[LDA] ScAlO3 (11-20) in R3c, 7.5 Å slab: calculated energy band gap = 3.7 eV
[MACE-MPA-0 (machine-learned potential)] PtPdCo2Ge4 in Pm: G_H = 56.45 GPa, VRH-averaged elastic modulus E = 149.5 GPa, highest phonon frequency at q = 0 for the cell used in the calculation = 254.0 cm-1
[SCAN] Ge5Sn in P3m1, neutral Ge vacancy (site 4 of 5), 24-atom cell: near-Fermi-level density of states (DOS, window half-width ≈ 0.4 eV) = 0.226 states/eV per atom
[PBEsol] WMoGe2Si2 in C2/m: smallest interatomic separation = 2.622 Å
[PBE] TiTaNbC3 (010) in Imm2, 8.9 Å slab: surface energy σ = 1.5 J/m2
[r2SCAN] HfZr2GeO8 in Pm, Nb substituting for Zr (site 1 of 2), 1 in 4 (remark: doubtful: it includes the strain energy of another functional's geometry): substitutional energy = 3.2 eV
[PBEsol] Sc3In2N5 (110) in I4/mmm, 9.1 Å slab: electron affinity = 3.4 eV
[PBE] ilmenite-type CdSnO3, neutral Sn monovacancy, 40-site supercell, all Δμ = 0 relative to the elemental phases (remark: doubtful: it includes the strain energy of another functional's geometry): defect formation energy = 10.6 eV
[PBEsol] PbSi3Ge4 in P-4m2, neutral Ge monovacancy (next to 4 Si), 32-site supercell, all Δμ = 0 relative to the elemental phases: defect formation energy = 0.6 eV
[PET-OMAD-S+D3(BJ) (machine-learned potential)] Zn3SeS2 in Imm2: mean atomic volume = 20 Å3/atom
[SevenNet-0 (machine-learned potential)] Li2IrGa (110) in F-43m, 6.3 Å slab: surface energy σ = 0.8 J/m2
[PBEsol] InGa2Al3As5P in Cm: heat of formation = -0.4 eV atom⁻¹
[r²SCAN+D3(BJ)-ATM] wolframite-type ScTaO4 in P2/c, neutral O vacancy (next to 2 Sc and 1 Ta), 24-atom cell, from the pure elements (remark: doubtful: it includes the strain energy of another functional's geometry): defect formation energy = 7.2 eV
[PBE] HfSTe in P3m1, freestanding sheet, 1 monolayer: E_vac − E_F = 4.5 eV
[HSE06@PBE] Ca2SbBr (11-20) in P-6m2, 10.6 Å slab: calculated energy band gap = 2.1 eV
[PBEsol] Ti2Ga, film with its surfaces parallel to the (10-10) planes, about 8 Å thick, with silver in place of the outermost gallium: calculated energy band gap = 0.0 eV
[PBEsol] TiMo, film with its surfaces parallel to the (010) planes, slab thickness ca. 9 Å, Miller indices {110} in the underlying cubic lattice, Ta substitution at the outermost Ti positions: E_vac − E_F = 4.9 eV
[vdW-DF-cx] Sr2HfTiO6 in Fm-3m (remark: doubtful: the cell and its end members may not have kept one structure): mixing enthalpy with respect to Pm-3m SrTiO3 and Pm-3m SrHfO3 = 5.236 meV atom⁻¹
[PBE] LiF in I4/mmm, neutral H interstitial, under +0.5% of biaxial strain in the (001) plane, 32-atom cell, F-rich: defect formation energy = 3.6 eV
[PBE] AlSb in P1: near-Fermi-level density of states (DOS, window half-width ≈ 0.4 eV) = 0.443 states/eV per atom
[SevenNet-0 (machine-learned potential)] stishovite (SiO2) in P4_2/mnm, (001) surface plane, 8.1 Å slab: surface energy σ = 2.5 J/m2; vs measured: SiO2 (phase not stated): mean surface energy 0.287 J/m² (surface free energy in vacuo)
[PBE] GeSnO4 in Cmmm, Bi substituting for Ge, 1 in 4 (remark: doubtful: it includes the strain energy of another functional's geometry): substitutional energy = 2.4 eV
[LDA] InAlO3 in R32: average electron effective mass = 0.25 m₀
[PBEsol] LiRh (11-20) in P-6m2, 3.9 Å slab (remark: doubtful): near-Fermi-level density of states (DOS, window half-width ≈ 0.2 eV) = 1.252 states/eV per atom
[PET-MAD-S 1.6 (machine-learned potential)] Cd5Se2Te3 in Cm, neutral antisite Cd on the Te sublattice (site 3 of 3), 30-site supercell, all Δμ = 0 relative to the elemental phases: defect formation energy = 3.1 eV
[LDA] NbMoS4 in C2/m, freestanding sheet, 1 monolayer: near-Fermi-level density of states (DOS, window half-width ≈ 0.2 eV) = 0.535 states/eV per atom
[r2SCAN] MgZnW2O8 in P2, neutral W monovacancy (site 2 of 2), supercell of 24 atoms: total spin magnetic moment of the cell = 6 Bohr magnetons, highest spin moment of any atom = 1.193 Bohr magnetons
[PBE] Co2GeSi (001) in P2_1, 4.5 Å slab: E_vac − E_F = 4.5 eV
[PBE+D3(BJ)] Sb4SSe3I4 in Pm, neutral Se-on-I antisite (site 3 of 4), 24-atom cell, from the pure elements: defect formation energy = 1.7 eV
[LDA] Ni2GaAl2 in P3m1: bulk modulus B_0 = 157 GPa
[PBE] Al4AsP3 in Pm (remark: doubtful): average electron effective mass = 0.19 m₀
[PBEsol] TiNbLi2 in P4/mmm: density = 4.301 g/cc, mean nearest-neighbour distance = 2.687 Å, mean bond length at the Nb site for 8-fold coordination = 2.687 Å, mean bond length at the Ti site for 8-fold coordination = 2.687 Å